Within r²SCAN, Hf (P63/mmc, hexagonal) (in shear on (10-10) along [-12-10], other stresses relaxed) is found to have a lowest Christoffel eigenvalue ρv² over all propagation directions at 10.5% shear strain of 18.3 GPa.

A substitutional indium impurity at the carbon site (InC) in Al1 C1 Ta2 (P63/mmc, hexagonal) was studied in optB86b-vdW on r²SCAN geometries (remark: not checked against measurements), where its In impurity formation energy, referenced to bulk In and diamond equals 9.27 eV.

Within r²SCAN+rVV10, the band of the rock of CH3 bonded to C (the highest in wavenumber of 3 such; one mode per cell) at the reacting site after the step O-SiMe3* + AlMe2(OiPr) → O-AlMe(OiPr)* + SiMe4 (earlier: SiMe3(NMe2) binds at O-H and loses NMe2 as HNMe2) on α-cristobalite SiO2(101) with 4.9 single silanols per nm² (1.6 nm² cell) (remark: the product may have lower forms) is found to have a contribution of the assigned motion to the band of 68 %.

A fluorine–sulfur defect pair (F_i–S_N) in wurtzite GaN (P63mc, hexagonal) (in its lowest form at each charge) was studied in HSE06 (remark: not checked against measurements), where its Ω_rel at q = 0 equals 19.8 Å^3, its slope of the defect formation energy versus biaxial strain in the (001) plane (tensile positive) for charge state 0 equals -358 meV/%, its lowest slope of formation energy vs. tensile strain among defect orientations, uniaxial stress along [100], charge 0 equals -127 meV/% and its highest slope of formation energy vs. tensile strain among defect orientations, uniaxial stress along [100], charge 0 equals -110 meV/%.

Within HSE06 on r²SCAN geometries, interstitial titanium (Ti_i) diffusion in B2 Hf1 (P6/mmm, hexagonal) (remark: not checked against measurements; a hybrid on so coarse a k-mesh is unreliable in a metal) is found to have a migration barrier within the (001) plane of 0.96 eV.

The band of the bend of CH bonded to two C (the 5th highest in wavenumber of 9 such; 2 modes per cell) at the reacting site after the step O-H* + SiPh(OMe)3 → O-SiPh(OMe)2* + MeOH on (0001)-oriented α-Al2O3 with a hydroxylated surface (15.3 bridging OH sites/nm²) (1.4 nm² cell) was studied in r²SCAN+rVV10 (remark: not checked against measurements; the product may have lower forms), where its IIR per cell (E ⊥ surface) equals 0.4 km/mol.

the gas-phase ligand exchange Ta(CH3O)5 + Al(CH3)3 → Ta(CH3O)4(CH3) + Al(CH3O)(CH3)2 was studied in collision-limit rate theory on PBE0-D3(BJ)//ωB97X-D3(BJ) (remark: not checked against measurements; no saddle was found, and the real rate may be far lower; the pair may be trapped as a complex), where its decadic logarithm of an upper limit on the reaction rate constant in cm³ per molecule per second at 100 °C in the high-pressure limit equals -9.7, its decadic logarithm of an upper limit on the reaction rate constant in cm³ per molecule per second at 200 °C in the high-pressure limit equals -9.6, its decadic logarithm of an upper limit on the reaction rate constant in cm³ per molecule per second at 300 °C in the high-pressure limit equals -9.6 and its decadic logarithm of an upper limit on the reaction rate constant in cm³ per molecule per second at 400 °C in the high-pressure limit equals -9.5.

the reaction Rh(CH2CHCHCH2)(Cp)* + O* → Rh(CH2CHCHCH2)* + cyclo[CH(O)CHCHCHCH]* on Rh(100) was studied in harmonic transition-state theory on r²SCAN+rVV10//rev-vdW-DF2 (remark: the same calculation in rev-vdW-DF2 missed its lab check on barriers; an adsorbate's ring lies on the surface, and has nearly left its metal; only an estimate, as no saddle converged), where its log10 of the forward rate constant in s⁻¹ at 200 °C, per site at unit coverages equals -7.5, its log10 of the forward rate constant in s⁻¹ at 300 °C, per site at unit coverages equals -3.9 and its log10 of the forward rate constant in s⁻¹ at 400 °C, per site at unit coverages equals -1.4.